Crystal & Symmetry & System & Theory & Lowest ω_opt(Γ) (< 0 if imaginary) [cm-1] & Mean electronic dielectric constant ε_∞ & n_avg (long-wavelength limit, mean over directions) \\
\hline
orthorhombic LaYO₃ & Pnma & under biaxial strain of +2.4% in the (001) plane, other dimensions fixed & r²SCAN & 62.37 & 4.215 & 2.053 \\